First-principles data

HgIn2PbBr4 in C2/m; SevenNet-l3i5 (machine-learned potential) (remark: doubtful: it relaxed to a cell whose proportions differ from the given one's by over 8%); volume 36.5 Å³ per atom
orthorhombic Cd$_3$Zn$_2$SeTe$_4$ in Imm2; Stillinger-Weber (force field); volume 30.4 Å³ per atom